1. niobium metal (Nb) in Im3̄m, Cᵢ defect: r2SCAN + defect scattering theory dilute-limit defect resistivity per at.% 5.36 μΩ cm per at.%
2. ruthenium metal (Ru) in P6₃/mmc, Re_Ru defect: PBEsol + defect scattering theory Δρ0,avg/c in the dilute limit 0.641 μΩ cm per at.%
3. nickel monosilicide (NiSi) in Pnma, off-center H_Ni: r2SCAN + defect scattering theory (remark: not checked against measurements) Δρ0,avg/c in the dilute limit 14.4 μΩ cm per at.%, dilute-limit defect resistivity per at.% for current along a 12.8 μΩ cm per at.%, dilute-limit defect resistivity per at.% for current along b 11.6 μΩ cm per at.%, Δρ0,c per at.% in the dilute limit 18.9 μΩ cm per at.%
4. Al₃Ni₂ in P3̄m1, W_Al defect, Al(2d) site: PBEsol + defect scattering theory (remark: not checked against measurements) Δρ0,avg/c in the dilute limit 36.8 μΩ cm per at.%
5. CoSi2 in Fm-3m, Re on Co's site: r2SCAN + defect scattering theory (remark: not checked against measurements) dilute-limit defect resistivity per at.% 20.3 μΩ cm per at.%
6. MoSi2 in I4/mmm, interstitial O: PBEsol + defect scattering theory (remark: not checked against measurements; only the initial slope, as a whole at.% may add far less) Δρ0,avg/c in the dilute limit 42.0 μΩ cm per at.%
7. zirconium trialuminide (Al₃Zr) in I4/mmm, V_Al defect, 4d Wyckoff site of Al, ZrAl3 structure type, Pearson symbol tI16: LAK + defect scattering theory (remark: not checked against measurements) Δρ0,avg/c in the dilute limit 16.4 μΩ cm per at.%
8. niobium trialuminide (Al₃Nb) in I4/mmm, Mg_Nb defect, TiAl3 prototype, Pearson symbol tI8: PBEsol + defect scattering theory (remark: not checked against measurements; only the initial slope, as a whole at.% may add far less; may not be converged with the cell's size) Δρ0,avg/c in the dilute limit 132 μΩ cm per at.%
9. scandium trialuminide (Al₃Sc) in Pm3̄m, Mo_Al defect: RPBE + defect scattering theory (remark: not checked against measurements) dilute-limit defect resistivity per at.% 29.2 μΩ cm per at.%
10. copper dialuminide (CuAl₂) in I4/mcm, Mo_Al defect: RPBE + defect scattering theory (remark: not checked against measurements) Δρ0,avg/c in the dilute limit 17.4 μΩ cm per at.%
11. ruthenium aluminide (RuAl) in Pm3̄m, Ti_Al defect: r2SCAN + defect scattering theory (remark: not checked against measurements) dilute-limit defect resistivity per at.% 2.99 μΩ cm per at.%
12. rhodium metal (Rh) in Fm3̄m, Cᵢ defect: r2SCAN + defect scattering theory dilute-limit defect resistivity per at.% 1.59 μΩ cm per at.%